DFT (LDA) gives Cu2 Ni1 Sn1 (space group R3m) (under 5 GPa pressure) a theoretical energy band gap of 0.00 eV.
MS-PBEl predicts that Ag1 In1 Sn1 (space group F-43m) has a theoretical energy band gap of 0.00 eV.
hybrid DFT (HSE06) predicts that Ir1 K1 S2 (space group P-3m1) has a theoretical energy band gap of 2.39 eV.
SCAN predicts that K3 O4 Sb1 (space group P-43n) ((001)-plane biaxial strain: -4.5%) has a theoretical energy band gap of 3.28 eV.